First-principles data

At the PBE0-D3(BJ)//ωB97X-D3(BJ) level, the gas-phase dissociation ZrCl3(dmae) → ZrCl3 + dmae (dmae: 2-dimethylaminoethoxo) (remark: not checked against measurements) shows a 0 K bond dissociation energy of 5.33 eV.
At the CCSD(T)//ωB97X-D3(BJ) level, the gas-phase dissociation Co(EtCp)H → Co(EtCp) + H (remark: not checked against measurements) shows a 0 K bond dissociation energy of 2.99 eV.
At the ωB97M-V//ωB97X-D3(BJ) level, the gas-phase dissociation Fe(chd)(CO)3 → Fe(CO)3 + chd (chd: 1,3-cyclohexadiene) (remark: not checked against measurements; the double hybrid and the other functionals disagree) shows a 0 K bond dissociation energy of 2.35 eV.
At the r2SCAN-D4//ωB97X-D3(BJ) level, the gas-phase dissociation SeCl(NHtBu) → SeCl + NHtBu (remark: not checked against measurements) shows a 0 K bond dissociation energy of 2.42 eV.